First-principles data

Crystal  Case  Theory  Remark  Core-level O 1s binding energy (from the Fermi level, calibrated to one measured line) [eV]
bare Rh(111)  O atom (bonded to C, and to Rh of the surface) of intact adsorbed HCOOH, coverage 1.01 per nm²  PBEsol ΔSCF on r²SCAN+rVV10 geometries  at best metastable, as a reacted form is lower  532.23